Computed values

Within r²SCAN, MgLi2Cl4 [Imma] is found to have an E_f of -2.12 eV per atom.

Ra2SrHf3O9 [Fmmm] was studied in r²SCAN, where its bulk modulus equals 164 GPa, its rigidity modulus equals 104 GPa and its Young modulus equals 257 GPa.